compound, space group, case, functional, result
Pd16S7, I-43m, "(111) slab, Pd-terminated, with 3 Pd, 3 S and 9 Pd beneath and, on the other side, S-terminated, with 3 Pd beneath", r2SCAN, average surface energy of the two slab faces 1.08 J/m2; average tensile surface stress (τ_11 + τ_22)/2 0.5 N/m
LiLa4NiO8, Cmmm, "(131) slab, terminated by a half layer of O, with 2 La beneath", r2SCAN+U, magnetic moment within the atomic spheres of the uppermost Ni atoms 0.89 μB